Simulation summary

crystal & symmetry & system & method & remark & result \\
\hline
N$_2$H$_4$ on I/Mo(321) at an I precoverage of 6.3 atoms/nm² & - & simulation cell of 1.11 nm² in the surface plane & rev-vdW-DF2 & - & minimum bond length from adsorbed-species nitrogen to surface molybdenum 2.27 Å; N-H bond length of the adsorbed species 1.03 Å; intra-adsorbate N–N bond length 1.46 Å \\
Be+Sn co-substituted rocksalt GaN (cation-site fractions: 12.5% Be, 12.5% Sn) & - & relaxed lattice parameters and positions (zero stress), one Ga$_{36}$Be$_6$Sn$_6$N$_{48}$ SQS, no configurational averaging & r²SCAN+rVV10 & this method missed its lab check & energy above the wurtzite phase 756.5 meV per formula unit \\
InGaZnO$_4$ in the amorphous phase & - & O atom (neighbours Ga at 1.82 Å (which has 4 O), Ga at 1.86 Å (4 O), In at 2.23 Å (6 O); 2.54 Å from the defect) at an O vacancy with one H 2.3 Å away (charge +1; as H on metal; the missing O was bonded to 1 In, 1 Ga and 2 Zn; the metals nearest to the vacant site are Ga at 2.0 Å, Zn at 2.2 Å, Zn at 2.4 Å, In at 3.0 Å and Ga at 3.1 Å) & r2SCAN & not checked against measurements; a learned potential made the glass; without the cell's charged background, about 0.2 eV higher per unit of positive charge; with the core hole its sign may differ & initial-state O 1s core-level binding energy shift relative to the O average in the defect-free film 0.38 eV; O 1s binding energy shift in the initial-state approximation, relative to the same atom without the defect 0.66 eV \\
diamond-cubic germanium & #227 & C–vacancy pair, at the measured lattice, charge -3, spin 1/2, about Cs symmetry, nucleus: Ge with 4 Ge at 2.45 to 2.49 Å, 3.54 Å from the atom with the most spin, mean of 2 alike & DD-PBE0 on HSE06 geometries & - & local spin population from Voronoi analysis 0.039 electrons \\
CH$_3$C(C)NC adsorbed on the I-precovered (2.2 nm⁻²), Al/Co-terminated CoAl(110) surface & - & simulation cell of 0.91 nm² in the surface plane & rev-vdW-DF2 & this method missed its lab check on clean surfaces & ΔE$_f$ (vs. CH$_4$(g), NH$_3$(g), H$_2$(g)) 4.50 eV \\
ZB gallium monoarsenide & - & defect pair of a Mg substitutional on Ga and a vacancy on the As sublattice, ground-state structure at each charge state q & HSE06 & a charge isn't stable at this strain & Fermi level above E$_V$ at which the stable charge state changes between 0 and -1, for a hydrostatic volume change of +1.5% 1.125 eV; (0/-1) transition level above the valence band maximum under +2% biaxial (001) in-plane strain, for the lowest-energy orientation 0.969 eV; defect level E(0/-1) − E$_v$ in the most stable orientation, uniaxially stressed along [110] to +1% strain 1.040 eV \\
a single Cu adatom at an A step (with a square microfacet) of Ti(0001) & - & - & PBEsol & - & energy at the lower step edge relative to the terrace -0.466 eV \\
clean Co(0001) & - & ordered monolayer of the carboxylic acid C7H5F9O2 (R-COOH → RCOO* + ½ H2, R = 1H,1H,2H,2H-perfluorohexyl), grafting density 2.72 molecules/nm², 1 per simulation cell & r²SCAN+rVV10 on rev-vdW-DF2 geometries & not checked against measurements & energy change per molecule on reaction of the gas with the uncoated surface (negative if energy is released) -1.46 eV; work function Φ of the uncoated substrate 5.10 eV \\
amorphous In-Ga-Zn oxide (In:Ga:Zn = 2:1:1) & - & Ga atom (neighbours O at 1.83, 1.83 and 1.91 Å; nearest metal In at 2.97 Å; 1.81 Å from the defect) with the most spin in its sphere at an O vacancy with one H 3.2 Å away (charge 0; as H on metal; the missing O was bonded to 2 Ga and 1 Zn; the metals nearest to the vacant site are Ga at 1.8 Å, In at 1.9 Å, Zn at 1.9 Å, Ga at 3.2 Å and Ga at 3.3 Å) & r2SCAN & a learned potential made the glass; this form is never the stable one in HSE06 & local s spin magnetization inside the PAW sphere 0.086 electrons; l = 1 projected spin population in the atom's PAW augmentation sphere 0.099 electrons; d contribution to the atomic spin moment inside the PAW sphere 0.007 electrons \\
P-substituted InGaZnO$_4$ (R3m, 11.1% of the Ga sublattice, 1.4×10²¹ cm⁻³) & - & periodically doped crystal, Ga and Zn segregated by layer, neutral dopants in a C$_s$ configuration, cell held at the pristine r2SCAN size and shape, no spin-orbit interaction & LAK on r²SCAN geometries & the same calculation in HSE06 missed its lab check; another form is close in energy, and other methods may prefer it & increase in the optical gap ΔE$_g$,opt (undoped host, rigid bands, equal electron density) 1.854 eV; electron optical mass (pristine host, rigid-band model, same carrier concentration) 0.627 m0; unscreened plasma energy of the undoped host in the rigid-band approximation at the same electron concentration 2.45 eV \\
amorphous oxide with a metal composition of In:Ga:Zn = 5:1:3 & - & metal with a share of the trapped electrons at interstitial H (charge -1; with two electrons trapped on metals) & HSE06 ΔSCF on r²SCAN geometries & not checked against measurements; a learned potential made the glass; without the cell's charged background, about 0.2 eV higher per unit of positive charge; most sites may ionize in a larger cell; most sites include a lasting rearrangement of the glass; most sites are probably less stable than at charge +1 & avg. ΔBE(Zn 2p) (7 Zn sites, vs. mean Zn BE of the defect-free film) -0.10 eV; lowest Zn 2p chemical shift from the mean zinc binding energy in the defect-free film (7 sites where the atom is zinc) -0.19 eV; shift in Zn 2p core-electron binding energy (ΔCEBE) from the Zn average of the film without defects, maximum of 7 zinc sites 0.06 eV \\
amorphous ternary oxide containing gallium and zinc in a mole ratio of 5 to 1 & - & O atom (bonded to 3 Ga; 3.75 Å from the defect) at an O vacancy holding one H (charge -1; as H on metal; the missing O was bonded to 2 Ga and 1 Zn; nearest metals Ga at 1.4 Å, Ga at 1.8 Å, Zn at 2.8 Å, Ga at 3.2 Å and Ga at 3.3 Å) & LAK on r²SCAN geometries & such values missed their lab check; a learned potential made the glass; metals trap two of the electrons & C_Q (e²qQ/h) of ¹⁷O 6.20 MHz \\
amorphous H$_{12}$Si$_{108}$ (a-Si:H, 10 at.% H) & - & reaction Si-H + NH3 → Si-NH2 + H2 of one molecule with one Si-H bond, at a 1.5 Å bond chosen as representative, where the Si under attack has one H neighbor at 1.50 Å and three Si at 2.35, 2.36 and 2.36 Å, and the leaving H is bound to 1 Si & transition-state theory on r²SCAN+rVV10 & not checked against measurements; a learned potential made the glass; may be several orders of magnitude too high; the highest of 2 saddles; no tunnelling or back reaction & decadic logarithm of the rate coefficient in s⁻¹ for a molecule in the site neighbouring the bond at 25 °C 9.2 \\
the aqueous equilibrium [Ru(C2H4NO2)2(H2O)2]⁺ ⇌ [Ru(C2H4NO2)2(OH)(H2O)] + H⁺ & - & ligand, in any protonation state: glycinate & ωB97M-V/C-PCM//B3LYP-D4 with no outer waters and a literature proton hydration energy & the same calculation in ωB97M-V/SMD missed its lab check & ionisation constant pKa at 25 °C 0.8 \\
polar Pca2₁ HfO$_2$ with cation-site fractions of 6.25% Y and 6.25% V & - & cell relaxed to zero stress, single Hf$_{28}$Y$_2$V$_2$O$_{64}$ SQS, all units switched together via the tetragonal structure & r²SCAN+rVV10 & the tetragonal structure is distorted & average relative displacement of anions and cations on polarization reversal 0.488 Å; anion effective charge Z$_{eff}$ averaged over its displacement -1.89 e \\
wurtzite aluminium nitride & - & defect pair of a Ge substitutional on Al and a S substitutional on N, charge -1, spin 1/2, about Cs symmetry, nucleus: Al with 4 N at 1.86 to 1.91 Å, 4.79 Å from the atom with the most spin, mean of 3 alike & r²SCAN on HSE06 geometries & the isotropic part lacks core polarization & a$_{iso}$(²⁷Al) 14.8 MHz; b(²⁷Al) = (A$_∥$ − A$_{iso}$)/2 0.89 MHz \\
CoCp2 adsorbed on bare RuAl(110) & - & not dissociated, surface concentration 1.00E14 cm-2 & r²SCAN+rVV10 & partly dissociated, with a bond stretched by over 18%; at best metastable, as a reacted form is lower in r2SCAN+rVV10 & largest Δr(C–C) upon adsorption 0.097 Å \\
reaction CH3* → CH2* + H* on Si-terminated IrSi(011) (axes b < a < c) precovered with 8.9 CH3 per nm² & - & simulation cell of 1.57 nm² in the surface plane & r²SCAN+rVV10//rev-vdW-DF2 & the same calculation in rev-vdW-DF2 missed its lab check on clean surfaces' barriers; the layer has a lower arrangement that the search missed & activation energy from the adsorbed reactant 0.44 eV; reverse E$_a$ relative to isolated adsorbed products 1.04 eV; coverage-induced shift of the transition-state energy from its clean-surface value, both relative to the gas phase 0.64 eV \\
amorphous In-Ga-Zn oxide (In:Ga:Zn = 1:3:6) & - & O atom (bonded to 3 Zn; to 1 In and 2 Zn without the defect; 2.44 Å from the defect) at an O vacancy (charge +2; the missing O was bonded to 1 In, 1 Ga and 2 Zn; nearest metals Ga at 2.2 Å, Zn at 2.2 Å, Zn at 2.3 Å, In at 2.5 Å and Zn at 2.9 Å) & r2SCAN & such values missed their lab check; a learned potential made the glass & C_Q (e²qQ/h) of ¹⁷O 3.00 MHz; EFG asymmetry parameter η 0.86 \\
Ta4N5 & I4/m & interstitial Mn & r2SCAN & - & net Bader charge of manganese 1.26 e; magnetic moment on the Mn atom 3.91 μ_B; V$_{rel}$ 5.6 Å^3; minimum Mn-N distance 2.19 Å \\
hydroxylated m-HfO$_2$($\bar{1}$11) with 2.3 terminal OH, 2.3 bridging OH and 2.3 H$_2$O per nm² & - & C atom (bonded to H and 2 O) of intact adsorbed HCOOH, adsorption density 0.76 nm⁻² & r²SCAN ΔSCF on r²SCAN+rVV10 geometries & not checked against measurements; at best metastable, as a reacted form is lower; less sure, as electrons probably drifted into a level that the hole pulls down & C 1s core-level shift relative to C bonded to H and 2 O in gas-phase HCOOH -1.72 eV; core-hole screening (final-state) term of the C 1s shift relative to C bonded to H and 2 O in gaseous HCOOH -2.12 eV \\
interstitial W atom in borosilicate glass with a B:Si ratio of 4:15 & - & q = 0, average of the lowest-energy sites of the cells & HSE06 on r²SCAN geometries & not checked against measurements; the glass is a bond-switching model & solution energy relative to an isolated W atom -2.03 eV \\
the aqueous cleavage of the In-O bond of In(OH)2(H2O)-OSi(OH)3 (a cluster model of a silicate of In) by HF with H3O⁺ & - & 3 further explicit waters, etchant at 1 mol/L, its parts already together, a path on which the metal first binds the new group & ωB97M-V/C-PCM//B3LYP-D4 & this method missed its lab check; the change with temperature is unreliable; the metal has fewer neighbors than in many solids, so may react far more easily than its film; the metal may hold too few waters; ωB97M-V's barriers on metals are below measured ones; forms with a further bridge, which can be much lower, were left out & log10(k$_{Eyring}$/s⁻¹) per bond at 80 °C with 1 mol/L pre-associated etchant 7.6 \\
Ti atom dissolved interstitially in amorphous LaAlO$_3$ & - & net charge +1, Fermi energy at midgap, cell average over ground-state sites & HSE06 on r²SCAN geometries & not checked against measurements; a learned potential made the glass; charge or spin leaves the guest in some cells & solution energy relative to an isolated Ti atom -4.67 eV \\
gaseous HfOF & - & name: fluorooxohafnium & binary-encounter-Bethe (BEB) theory on G0W0 levels//ωB97X-D3(BJ) & not checked against measurements & 50 eV total electron ionisation (EI) cross-section 7.13 Å²; 70 eV total electron ionisation (EI) cross-section 7.66 Å²; 100 eV total electron ionisation (EI) cross-section 7.65 Å²; 200 eV total electron ionisation (EI) cross-section 6.41 Å²; 500 eV total electron ionisation (EI) cross-section 3.96 Å²; 1000 eV total electron ionisation (EI) cross-section 2.46 Å² \\
α-quartz SiO$_2$(0001) with 9.7 geminal silanol groups per nm² & - & reaction O-H* + SiH3(NiPr2) → O-SiH3* + HNiPr2 (first ligand exchange), 1.44 nm² slab cell & r²SCAN+rVV10 & the saddle covers only part of the step & R(H-N) in the transition-state geometry, new bond 1.20 Å; R(Si-O) in the transition-state geometry, new bond 3.33 Å; d(O–H) at the TS (bond cleaved) 1.32 Å; d(Si–N) at the TS (bond cleaved) 1.80 Å; lower limit of the transition-state imaginary frequency 116 cm^-1 \\
amorphous In-Ga oxide (In:Ga = 1:5) & - & O atom (bonded to 1 In and 2 Ga; 2.92 Å from the defect) at an O vacancy holding one H (charge -1; as H on metal; the missing O was bonded to 1 In and 2 Ga; nearest metals In at 1.9 Å, Ga at 2.0 Å, Ga at 2.8 Å, Ga at 3.5 Å and Ga at 3.6 Å) & r2SCAN & not checked against measurements; a learned potential made the glass; it may ionize in a larger cell; metals trap two of the electrons, and in HSE06 such forms are almost never as stable as charge +1; without the cell's charged background, about 0.2 eV higher per unit of positive charge; with the core hole its sign may differ & initial-state O 1s core-level binding energy shift relative to the O average in the defect-free film -0.21 eV; O 1s binding energy shift in the initial-state approximation, relative to the same atom without the defect -0.04 eV \\
TaN (tantalum(III) nitride) & #189 & iodine trapped by the tantalum vacancy, most favorable of the nonequivalent Ta sites, I surrounded by 3 N and 1 Ta, counting the cost of creating the vacancy, I supplied by HI with H$_2$ evolution, Ta chemical potential from its elemental phase & PBEsol on rescaled r²SCAN geometries & not checked against measurements & solution energy E$_{sol}$ excluding zero-point energy 7.31 eV; ZPE-corrected solution energy (ZPE from r2SCAN) 7.33 eV \\
Si$_{32}$C$_{16}$O$_{48}$H$_{32}$ model of organosilicate glass (SiCOH) in which one bridge in four is CH$_2$ & - & reaction Si-O + H2S → Si-SH + H-O of one molecule with one Si-O bond, one site picked for a low-lying product, d(Si–O) = 1.62 Å, ∠Si–O–Si = 131°, attacked Si bound to 4 O, leaving O to 2 Si & r²SCAN on r²SCAN+rVV10 geometries & not checked against measurements; the glass is a bond-switching model & pre-reactive complex energy relative to the separated reactants (free molecule and empty glass) -0.14 eV \\
amorphous In-Ga-Zn oxide (In:Ga:Zn = 3:2:1) & - & O atom (bonded to 2 Ga and 1 Zn at 1.83 to 1.96 Å), defect-free, quenched sample 5 & r2SCAN & such values missed their lab check; a learned potential made the glass & C_Q (e²qQ/h) of ¹⁷O 4.09 MHz; EFG asymmetry parameter η 0.34 \\
amorphous ternary oxide containing gallium and zinc in a mole ratio of 2 to 1 & - & Ga atom (bonded to 4 O at 1.83 to 1.98 Å), quenched structure 7, no defects & HSE06 on r²SCAN geometries & such values missed their lab check; a learned potential made the glass & quadrupole interaction constant C_Q of the ⁷¹Ga nucleus 26.5 MHz \\
alpha-gallium mononitride & - & defect pair of an In substitutional on Ga and a vacancy on the Ga sublattice, charge -2, spin 1/2, about Cs symmetry, nucleus: Ga with 4 N at 1.94 to 1.95 Å, 4.4 Å from the atom with the most spin, mean of 2 alike & PBEsol on HSE06 geometries & - & nuclear quadrupole coupling constant (NQCC) of gallium-69 2.76 MHz; local spin population from Voronoi analysis 0.001 electrons \\